- MnSi2 [I4/mmm]: HISS calculated band gap 0.0 eV
- trigonal InB3N4 [P3m1, No. 156], (11-20) face, 4.1 Å film: HSE12s calculated smallest direct gap 1.455 eV